Simulation summary

Crystal, Space group, System, Theory, Remark, Result
triclinic K3BiO4(100) surface, #2, 12.1-Å-thick slab, HISS+SOC, -, computed band gap 3.57 eV
orthorhombic ZrAuGa(110) surface, #62, 5.2-Å-thick slab, HSEsol+SOC, -, density of states within about 0.2 eV of the Fermi level 0.412 states/eV per atom
tetragonal Sr3Sc2O6, #139, "Na_{Sr} center (8-fold site), sublattice concentration 1/9", GGA-PBEsol, doubtful, net spin moment of the cell 0.250 μB; largest spin moment on one atom 0.023 μB
tetragonal NbRu5Si4, #123, -, PET-OMAD-S (machine-learned potential), without LO-TO splitting, top optical phonon 443 cm-1